formula & symmetry & functional & remark & net moment [μB per atom] \\
\hline
TiWCN & #156 & DFT-PBE & - & 0.20 \\
Fe$_7$Co & #47 & DFT-PBEsol & doubtful & 0.38 \\